{"compound": "orthorhombic Hf3ScPb2N3", "space_group": "Pmm2", "method": "r²SCAN", "theoretical density [g/cc]": 11.37, "cohesive energy per atom [eV atom⁻¹]": 6.05, "total DOS at the Fermi energy [per eV per atom]": 0.391}
{"compound": "GaGeH3CO3", "space_group": "P-1", "method": "r2SCAN+D4", "theoretical density [g/cc]": 3.07, "signed distance to the hull of all other phases (positive above) [meV atom⁻¹]": 90}
{"compound": "monoclinic WLi2Cs2As2Se2", "space_group": "P2/c", "method": "r²SCAN", "theoretical density [g/cc]": 4.61, "cohesive energy per atom [eV atom⁻¹]": 3.45}
{"compound": "hexagonal Pt5Pr", "space_group": "P6/mmm", "method": "r²SCAN", "theoretical density [g/cc]": 16.67, "signed distance to the hull of all other phases (positive above) [meV atom⁻¹]": -71, "total DOS at the Fermi energy [per eV per atom]": 0.66}
{"compound": "LuAuO2", "space_group": "R-3m", "method": "r²SCAN", "theoretical density [g/cc]": 10.64, "signed distance to the hull of all other phases (positive above) [meV atom⁻¹]": 56, "cohesive energy per atom [eV atom⁻¹]": 5.73}
{"compound": "tetragonal Pt3Mg", "space_group": "I4/mmm", "method": "r2SCAN+rVV10", "theoretical density [g/cc]": 16.81, "signed distance to the hull of all other phases (positive above) [meV atom⁻¹]": 28, "cohesive energy per atom [eV atom⁻¹]": 5.62, "total DOS at the Fermi energy [per eV per atom]": 0.72}
{"compound": "tetragonal Pt9Nb4Ti4", "space_group": "I4mm", "method": "PBEsol", "theoretical density [g/cc]": 14.73, "signed distance to the hull of all other phases (positive above) [meV atom⁻¹]": 42, "total DOS at the Fermi energy [per eV per atom]": 0.86}
{"compound": "scheelite-type PuGeO4", "method": "r2SCAN+U", "theoretical density [g/cc]": 8.86, "signed distance to the hull of all other phases (positive above) [meV atom⁻¹]": 33}
{"compound": "trigonal CoMn2V2Ti", "space_group": "P-3m1", "method": "r²SCAN", "theoretical density [g/cc]": 7.21, "signed distance to the hull of all other phases (positive above) [meV atom⁻¹]": 126, "cohesive energy per atom [eV atom⁻¹]": 4.36, "total DOS at the Fermi energy [per eV per atom]": 0.51}
{"compound": "stishovite (SiO2)", "space_group": "P42/mnm", "method": "r2SCAN+rVV10", "theoretical density [g/cc]": 4.29, "cohesive energy per atom [eV atom⁻¹]": 6.47, "lab value": "density = 4.29 g/cm³ (stishovite, from X-ray cell), cohesive energy = 6.252 eV per atom (stishovite, 298 K, enthalpy of atomisation from thermochemical data)"}
{"compound": "HfTa2C2", "space_group": "R-3m", "method": "r²SCAN", "theoretical density [g/cc]": 14.13, "signed distance to the hull of all other phases (positive above) [meV atom⁻¹]": -4, "cohesive energy per atom [eV atom⁻¹]": 8.36, "total DOS at the Fermi energy [per eV per atom]": 0.18}
{"compound": "tetragonal MgLiBN2", "space_group": "I-4m2", "method": "r²SCAN", "theoretical density [g/cc]": 1.85, "signed distance to the hull of all other phases (positive above) [meV atom⁻¹]": -17, "cohesive energy per atom [eV atom⁻¹]": 4.89, "lab value": "MgLiBN2 (tetragonal): density = 1.81 g/cm³ (X-ray density)"}
{"compound": "triclinic ordered Li2SrGe0.8Si0.2O4", "space_group": "P1", "method": "r²SCAN", "theoretical density [g/cc]": 4.05, "signed distance to the hull of all other phases (positive above) [meV atom⁻¹]": 6, "cohesive energy per atom [eV atom⁻¹]": 5.07}
{"compound": "trigonal Ga2Ti3N2", "space_group": "P-3m1", "method": "r²SCAN", "theoretical density [g/cc]": 5.76, "signed distance to the hull of all other phases (positive above) [meV atom⁻¹]": 44, "cohesive energy per atom [eV atom⁻¹]": 5.48, "total DOS at the Fermi energy [per eV per atom]": 0.52}
{"compound": "1T'-TaTe2", "space_group": "C2/m", "method": "rev-vdW-DF2", "theoretical density [g/cc]": 9.16, "signed distance to the hull of all other phases (positive above) [meV atom⁻¹]": -41, "total DOS at the Fermi energy [per eV per atom]": 0.36, "lab value": "density = 9.4 g/cm³ (monoclinic, 298 K)"}
{"compound": "CuZrO3", "space_group": "P21/c", "method": "r2SCAN+U+rVV10", "theoretical density [g/cc]": 6.15, "signed distance to the hull of all other phases (positive above) [meV atom⁻¹]": 113}
{"compound": "β-VLi3O4", "method": "r2SCAN+rVV10", "theoretical density [g/cc]": 2.73, "signed distance to the hull of all other phases (positive above) [meV atom⁻¹]": -147, "cohesive energy per atom [eV atom⁻¹]": 5.22}
{"compound": "cubic In4IrRh3", "space_group": "Im-3m", "method": "r2SCAN+rVV10", "theoretical density [g/cc]": 12.17, "cohesive energy per atom [eV atom⁻¹]": 4.86, "total DOS at the Fermi energy [per eV per atom]": 0.492}
{"compound": "rhombohedral Be17Ti2", "space_group": "R-3m", "method": "r²SCAN", "theoretical density [g/cc]": 2.48, "signed distance to the hull of all other phases (positive above) [meV atom⁻¹]": -36, "cohesive energy per atom [eV atom⁻¹]": 4.10, "total DOS at the Fermi energy [per eV per atom]": 0.19, "lab value": "density = 2.46 g/cm³ (rhombohedral, X-ray density)"}
{"compound": "rhombohedral Hf3NaN4", "space_group": "R-3m", "method": "r²SCAN", "theoretical density [g/cc]": 10.35, "signed distance to the hull of all other phases (positive above) [meV atom⁻¹]": 26, "cohesive energy per atom [eV atom⁻¹]": 6.62, "total DOS at the Fermi energy [per eV per atom]": 0.15}
{"compound": "Sr2Ir3O8", "space_group": "C2/m", "method": "r2SCAN+rVV10", "theoretical density [g/cc]": 8.12, "signed distance to the hull of all other phases (positive above) [meV atom⁻¹]": 56, "cohesive energy per atom [eV atom⁻¹]": 5.44}
{"compound": "orthorhombic TiAl2O5", "space_group": "Pbam", "method": "r²SCAN", "theoretical density [g/cc]": 3.29, "cohesive energy per atom [eV atom⁻¹]": 6.47, "lab value": "TiAl2O5 (Cmcm): density = 3.68 g/cm³"}
{"compound": "tetragonal Al2Pd2IrSb", "space_group": "P4/nmm", "method": "PBEsol", "theoretical density [g/cc]": 9.87, "signed distance to the hull of all other phases (positive above) [meV atom⁻¹]": 71, "total DOS at the Fermi energy [per eV per atom]": 0.27}
{"compound": "tetragonal FeCaO4", "space_group": "I41/amd", "method": "r2SCAN+U", "theoretical density [g/cc]": 3.27, "signed distance to the hull of all other phases (positive above) [meV atom⁻¹]": 224}
{"compound": "hexagonal Ni15Hf5C", "space_group": "P63mc", "system": "treated as non-magnetic", "method": "r²SCAN", "theoretical density [g/cc]": 11.41, "cohesive energy per atom [eV atom⁻¹]": 5.61, "total DOS at the Fermi energy [per eV per atom]": 0.262}
{"compound": "V3WC4", "space_group": "Pm-3m", "method": "r²SCAN", "theoretical density [g/cc]": 8.55, "signed distance to the hull of all other phases (positive above) [meV atom⁻¹]": 139, "cohesive energy per atom [eV atom⁻¹]": 6.91, "total DOS at the Fermi energy [per eV per atom]": 0.46}
{"compound": "monoclinic ZnGeO3", "space_group": "C2/c", "method": "r²SCAN", "theoretical density [g/cc]": 5.93, "cohesive energy per atom [eV atom⁻¹]": 4.53}
{"compound": "monoclinic W2Y4CaO12", "space_group": "C2/m", "method": "r²SCAN", "theoretical density [g/cc]": 6.22, "signed distance to the hull of all other phases (positive above) [meV atom⁻¹]": 30, "cohesive energy per atom [eV atom⁻¹]": 6.91}
{"compound": "Cs3TiS3", "space_group": "P-1", "method": "r²SCAN", "theoretical density [g/cc]": 3.61, "signed distance to the hull of all other phases (positive above) [meV atom⁻¹]": -7, "cohesive energy per atom [eV atom⁻¹]": 3.75}
{"compound": "tetragonal Sn5In2Ru8Ta3BaCs", "space_group": "P-4m2", "method": "r2SCAN+rVV10", "theoretical density [g/cc]": 8.81, "signed distance to the hull of all other phases (positive above) [meV atom⁻¹]": 76, "cohesive energy per atom [eV atom⁻¹]": 5.55, "total DOS at the Fermi energy [per eV per atom]": 0.27}
{"compound": "SnSeS", "space_group": "F-43m", "method": "r2SCAN+rVV10", "theoretical density [g/cc]": 5.11, "signed distance to the hull of all other phases (positive above) [meV atom⁻¹]": 7, "cohesive energy per atom [eV atom⁻¹]": 3.56}
{"compound": "trigonal VNb5C3", "space_group": "P31m", "method": "r²SCAN", "theoretical density [g/cc]": 7.48, "cohesive energy per atom [eV atom⁻¹]": 7.17, "total DOS at the Fermi energy [per eV per atom]": 0.303}